| Crystal | System | Functional | Remark | log10 of the uptake rate on H-terminated SiGe over that on SiO$_{2}$ at 400 °C | log10 of the uptake rate on H-terminated SiGe over that on SiO$_{2}$ at 500 °C | log10 of the uptake rate on H-terminated SiGe over that on SiO$_{2}$ at 600 °C |
|---|---|---|---|---|---|---|
| Si0.5Ge0.5(100)-(2×1), with one H on each dimer atom versus amorphous SiO2 with 4.1 OH per nm² | initial uptake of B2H6 with no inhibitor, precursor at 10 Pa | transition-state theory on rev-vdW-DF2//r²SCAN+rVV10 (no better than guessing on published processes) | this method missed its lab check on sticking probabilities; first steps on ideal surfaces, not a film's selectivity; one patch of a glass that a learned potential made; the slab has a lower form; this approach missed its lab check on selectivity; uptake on H-terminated SiGe may be too low | -2.3 | -1.9 | -1.5 |